Calculated properties

rev-vdW-DF2 predicts that the (001) facet of SnZnGe$_2$O$_6$ (C2/c, #15) (10.6 Å film) has a VBM depth below vacuum of 6.10 eV.
HSE06 gives the (10$\bar{1}$0) facet of Hf$_2$AlB$_6$ (P6/mmm, #191) (9.2 Å film) (remark: doubtful: it includes the strain energy of another functional's geometry) a γ$_{surf}$ of 3.54 J/m2.
r2SCAN+rVV10 predicts that Sb substituting for Pb (site 7 of 7) in Pb7S4Se3 (Cm) (1 in 21) (remark: doubtful: it includes the strain energy of another functional's geometry) has an energy of substitution of 1.74 eV.
In experiments on undoped BN (h-BN, P63/mmc), the band gap is 6.1 eV. LMBJ predicts that Cr substituting for B in w-boron nitride (P6$_3$mc, #186) (1 in 24) has a computed maximum bandgap in the neighbourhood of the Fermi energy of 2.843 eV and a computed occupied-unoccupied gap of 0.000 eV.